Computed values

r²SCAN predicts that Hf2TaC2P (#186) has a formation energy of -1.1 eV/atom. r2SCAN+rVV10 gives SnSbSe3 (#160) a shear modulus of 12 GPa and a Young's modulus of 33 GPa.